Calculated properties

## hydrogenated amorphous silicon carbonitride (SiCN:H) with 21% H (modelled as Si46N32C26H28), one H2O molecule, at one cell's lowest site, centred 2.05 Å from the nearest atom of the undisturbed glass, closest contact H to H 2.00 Å
r²SCAN+rVV10 results
remark: not checked against measurements; the glass is a bond-switching model; for the intact gas, which may also react with the glass
incorporation energy E_inc (free-gas reference, negative means bound): -0.72 eV
ΔZPE of dissolution: 0.09 eV

## molybdenum disilicide (MoSi2) in No. 139, gold on the molybdenum site (Au_Mo), Δμi ≤ 0 and vacancy E_f ≥ 0 as the only bounds on the rich limits, no limits from other compounds
PBEsol on r²SCAN geometries results
remark: not checked against measurements; may not be converged with the cell's size
defect formation energy of dissolved Au, Mo-rich chemical potentials, bulk Au reference: 3.82 eV
defect formation energy of dissolved Au, Si-rich chemical potentials, bulk Au reference: 2.02 eV

## excess Mo atom in non-crystalline Al2O3, net charge 0, mean of per-cell minimum-energy sites
r²SCAN results
remark: not checked against measurements; a learned potential made the glass
insertion energy relative to bulk Mo: 4.76 eV
insertion energy relative to an isolated Mo atom: -0.86 eV

## dititanium nitride (Ti2N) in No. 136, silicon interstitial defect (Si_i)
r²SCAN results
remark: not checked against measurements; a lower, disordered structure isn't counted; it pushes an atom of N off its site
E_sol(Si) vs. bulk Si: 3.05 eV

## low-density SiO2 glass, one CO2 molecule, at the minimum-energy site of one simulation cell, centre 2.85 Å from the closest atom of the guest-free glass, closest contact C···O = 2.86 Å
rev-vdW-DF2 on r²SCAN+rVV10 geometries results
remark: not checked against measurements; the glass is a bond-switching model
incorporation energy E_inc (free-gas reference, negative means bound): -0.38 eV

## excess Pd atom in non-crystalline Ta2N, starting positions at the largest voids, after relaxation, mean over sites
r²SCAN results
remark: not checked against measurements; a learned potential made the glass; the glass settled further at some sites
insertion energy relative to bulk Pd: -0.43 eV

## TiAlN2 (titanium aluminum nitride) in No. 141, zinc on the aluminum site (Zn_Al), ordered alloy
RPBE on r²SCAN geometries results
remark: not checked against measurements
heat of solution of zinc (references: bulk Zn and bulk Al): 2.30 eV

## Si40C44H60 model of a-SiC:H at 42 at% H, one HF molecule, at the minimum-energy site of one simulation cell, centre 2.38 Å from the closest atom of the guest-free glass, closest contact H···C = 1.79 Å
r²SCAN on r²SCAN+rVV10 geometries results
remark: not checked against measurements; the glass is a bond-switching model
incorporation energy E_inc (free-gas reference, negative means bound): -0.36 eV

## platinum dialuminide (PtAl2) in No. 225, F trapped at a vacancy of Pt, Pt vacancy creation plus F insertion beside 2 Al, chemical potentials set by F2 gas and pure platinum
r²SCAN results
remark: not checked against measurements
heat of solution without zero-point correction: -0.33 eV
ZPE-corrected solution energy: -0.32 eV

## excess Ir atom in non-crystalline Pd80Si20, starting positions at the largest voids, after relaxation, mean over sites
r²SCAN results
remark: not checked against measurements; a learned potential made the glass
insertion energy relative to bulk Ir: 1.03 eV

## an extra K atom in porous organosilicate glass (SiCOH) with two methyl groups to three Si, charge 0, mean over cells' lowest sites
HSE06 on r²SCAN geometries results
remark: not checked against measurements; the glass is a bond-switching model; charge or spin leaves the guest in some cells
insertion energy relative to an isolated K atom: -0.20 eV

## amorphous Si40O40N18C10H14 cell representing SiOCN with 11 at.% H, one HCl molecule, at the minimum-energy site of one simulation cell, centre 2.79 Å from the closest atom of the guest-free glass, closest contact H···O = 1.88 Å
r²SCAN on r²SCAN+rVV10 geometries results
remark: not checked against measurements; the glass is a bond-switching model; for the intact gas, which may also react with the glass
incorporation energy E_inc (free-gas reference, negative means bound): -0.29 eV